Task: estimate the r2SCAN+rVV10 result for the etch step F2(g) → F (on a further Si) + F (on its neighbour Ge and a further Si), with the surface's Ge-Si parted (the first reaction of F2 near the Si-Ge back bond of (*Ge)(*Si)SiF2; once the site has reacted with 1 F2; Ge in place of one of the site's Si neighbours) on Si(100)(2×1)-F, one F atop each dimer atom (A = 1.18 nm² per surface cell) (remark: the saddle may be that of another motion).
Answer: F-F distance at the transition state, a bond that the reaction breaks 1.41 angstrom and lower limit of the imaginary vibrational frequency at the transition state 62 cm⁻¹

Q: What does r2SCAN+rVV10 give for the etch step F2(g) → F (on a further Si and a further Ge) + F (on its neighbour Ge), with the surface's Si-Ge parted (the first reaction of F2 near the Ge-Ge back bond of (*Ge)2(*SiF)GeF) on Si<sub>0.5</sub>Ge<sub>0.5</sub>(100)-(2×1), with one F on each dimer atom (A = 1.22 nm² per surface cell) (remark: one random arrangement of the alloy)?
A: The F-F distance at the transition state, a bond that the reaction breaks is 1.44 angstrom and the lower limit of the imaginary vibrational frequency at the transition state is 136 cm⁻¹.